DFT results

crystal	case	theory	remark	log10 of the net rate per site in s⁻¹, ignoring competing reactions (150 °C)	log10 of the net rate per site in s⁻¹, ignoring competing reactions (250 °C)	log10 of the net rate per site in s⁻¹, ignoring competing reactions (350 °C)	log10 of the net rate per site in s⁻¹, ignoring competing reactions (450 °C)
(-111) facet of monoclinic HfO2 bearing 2.3 terminal and 2.3 bridging hydroxyl (OH) groups per square nanometer	reaction Ru(dmbd)(CO)3 → RuC9H10O3* (in which the surface's O-H bond parts; Ru(dmbd)(CO)3 = tricarbonyl(2,3-dimethylbutadiene)ruthenium), lateral cell area 1.31 nm², under 10 Pa of gas	transition-state theory on r²SCAN+rVV10	this method missed its lab check on sticking probabilities; the product can fall back, so it assumes a further step that takes 1 s	-4.1	-6.5	-8.1	-9.2